First-principles data

At the WC level, Ru2ZrSb in P4/mmm (remark: doubtful: it includes the strain energy of another functional's geometry) shows a formation energy from the elements of -0.44 eV per atom.
According to HSE06 hybrid DFT, Hf6CuAg5 in Cmm2 has a formation energy from the elements of -0.10 eV per atom.
At the DFT (PBEsol) level, Li2AgCl3 in Immm shows a formation energy from the elements of -1.29 eV per atom.
At the DFT (PBEsol) level, AlNaS2 in R3m shows a formation energy from the elements of -1.21 eV per atom.
According to r2SCAN meta-GGA, Ga5N2P3 in Imm2 has a formation energy from the elements of -0.39 eV per atom.
According to SOGGA11, Al3Ga4As3Sb4 in R3m has a formation energy from the elements of -0.18 eV per atom.
According to RPA@r²SCAN, RuMn4Ta in F-43m has a formation energy from the elements of -0.12 eV per atom.
At the PET-OMAD-S+D3(BJ) (machine-learned potential) level, BiSb3S4Te2 in Cm shows a formation energy from the elements of -0.33 eV per atom.
At the BEEF-vdW level, Mo2Zr2C3Si in Imm2 (remark: doubtful: it includes the strain energy of another functional's geometry) shows a formation energy from the elements of -0.09 eV per atom.
At the r2SCAN meta-GGA level, BiInK2I6 in R3 shows a formation energy from the elements of -1.13 eV per atom.
According to BEEF-vdW, PtPdZr4Si4 in C2/m has a formation energy from the elements of -0.96 eV per atom.
According to DFT (PBEsol), MgZnSe2 in Pmma has a formation energy from the elements of -0.86 eV per atom.
According to rVV10, InAl2GaTeSe3 in Cm has a formation energy from the elements of -0.54 eV per atom.
According to r2SCAN meta-GGA, CsK2F3 in P-3m1 has a formation energy from the elements of -2.90 eV per atom.
According to PET-OMat-S+D3(BJ) (machine-learned potential), KRbNaSb in F-43m has a formation energy from the elements of -0.27 eV per atom.
At the r²SCAN+D3(BJ)-ATM+SOC level, RhHgTlI6 in P312 shows a formation energy from the elements of -0.59 eV per atom.